Simulation summary

We ran DFT (PBEsol) on wurtzite-type AlN with calcium substituted on 8.33% and titanium on 8.33% of the cation sites (ε = -1% (biaxial), (0001) film, Al40Ca4Ti4N48 SQS supercell, collective wurtzite-to-wurtzite inversion via the layered-hexagonal geometry) (remark: not checked against measurements) and found that its activation barrier for ferroelectric switching is 396.2 meV per formula unit, its reaction energy of polarization switching, E_final − E_initial, without dopant rearrangement is 13.4 meV per formula unit and its ½ΔP on switching, c-axis component is 130.8 μC/cm².
We ran LAK on r2SCAN geometries on an O atom (bonded to 2 In and 3 Zn; to 1 In and 3 Zn without the defect; 3.81 Å from the defect) at interstitial H (charge -1; as a hydroxyl; nearest metals In at 2.6 Å, Zn at 2.7 Å, In at 2.7 Å, Zn at 2.9 Å and Zn at 2.9 Å) in amorphous InZnO_x (In/Zn = 1/3) (remark: such values missed their lab check; a learned potential made the glass; it may ionize in a larger cell; metals trap two of the electrons, and in HSE06 such forms are almost never as stable as charge +1; includes a lasting rearrangement of the glass) and found that its ¹⁷O QCC (C_Q) is -2.76 MHz.
We ran r2SCAN+rVV10//rev-vdW-DF2 on Al(Me-amd)I2 adsorbed on Al-terminated θ-CuAl2(001) (Me-amd: N,N'-dimethylacetamidinate) (remark: the same calculation in rev-vdW-DF2 missed its lab check on binding energies) and found that its adsorption Gibbs free energy ΔG_ads(T, p) at T = 300 °C and p = 10 Pa, harmonic approximation is -0.23 eV and its adsorption Gibbs free energy ΔG_ads(T, p) at T = 400 °C and p = 10 Pa, harmonic approximation is 0.13 eV.
When a Ga atom (bonded to 4 O; to 5 O without the defect; 2.48 Å from the defect) at an O vacancy (charge +2; the missing O was bonded to 2 Ga and 1 Zn; nearest metals Ga at 1.4 Å, Zn at 2.2 Å, Ga at 2.5 Å, Zn at 2.7 Å and Zn at 2.8 Å) in amorphous In-Ga-Zn oxide (In:Ga:Zn = 2:1:3) is calculated with DFT (r2SCAN) (remark: not checked against measurements; a learned potential made the glass; includes a lasting rearrangement of the glass; without the cell's charged background, about 0.2 eV higher per unit of positive charge; with the core hole its sign may differ), the initial-state chemical shift of the Ga 1s binding energy from its mean in the defect-free film is 0.10 eV and the Ga 1s binding energy shift without final-state effects, relative to the same atom in the absence of the defect is 0.21 eV.